Crystal; Symmetry; Theory; ρ × λ (directional average) [10⁻¹⁶ Ω m²]; Basal-plane resistivity scaling figure of merit (ρ0λ) [10⁻¹⁶ Ω m²]; ρ × λ parallel to the c axis [10⁻¹⁶ Ω m²]; Poisson's ratio (Voigt–Reuss–Hill average); Aggregate compressional wave velocity VP [km s⁻¹]; vt (polycrystal) [km s⁻¹]
MgScNi; I4mm; optPBE-vdW; 12.49; 14.44; 9.848; 0.279; 5.209; 2.883